DFT results

HSE06 ΔSCF on r2SCAN geometries predicts that a Ga atom (neighbours O at 1.86, 1.87, 1.90 and 1.91 Å; nearest metal Ga at 2.87 Å; 2.28 Å from the defect) at an O vacancy (charge +2; the missing O was bonded to 2 Ga and 1 Zn; nearest metals Ga at 2.0 Å, Ga at 2.3 Å, Zn at 2.5 Å, Ga at 3.1 Å and Ga at 3.4 Å) in amorphous Ga-Zn oxide (Ga:Zn = 2:1) (remark: not checked against measurements; a learned potential made the glass; includes a lasting rearrangement of the glass; without the cell's charged background, about 0.2 eV higher per unit of positive charge) has a Ga 2p core-level binding energy shift relative to the Ga average in the defect-free film of 0.94 eV.
PBEsol ΔSCF on HSE06 geometries predicts that a Ga atom (bonded to 4 N at 1.87 to 1.99 Å; 3.0 Å from the defect's centre; 1.4 Å into the GaN from the interface at the N face (000-1) of GaN) at a Si dangling bond (backed by three N) (charge 0; spin moment 1 μB; 1.0 Å into the amorphous Si3N4 from the interface at the N face (000-1) of GaN) in a stack of Si3N4 on the polar faces of GaN (remark: atoms' shifts narrowly missed their lab check; one small model of the interface; the mean of any spin-split line) has a Ga 2p BE shift (reference: mean line position inside defect-free GaN) of 0.00 eV.